Compound; Space group; Theory; ΔH_f [eV/atom]
LaMnRhGe2; I-4m2; r²SCAN; -0.81
Hf7Ta4Co8; I4/mmm; r²SCAN; -0.32
LiZnPS4; I-4; r2SCAN+rVV10; -0.77
La2GdNi6; I41/amd; r²SCAN; -0.27
CsBr2F; Pmmm; r2SCAN+rVV10; -1.46
BaHfCl6; P-31c; r2SCAN+rVV10; -2.46
Heusler Cu2TiIn; Fm-3m; PBE; -0.12
AgGaI4; P-42c; r²SCAN; -0.52
CuMn2Ti2O6(OH)4; P21/c; PBE0; -1.90
LuAu3; Pmmn; r²SCAN; -0.74
Ca5Ir9B2Sb2; P-6m2; r²SCAN; -0.64
ScPdGe; P-62m; PBE; -0.93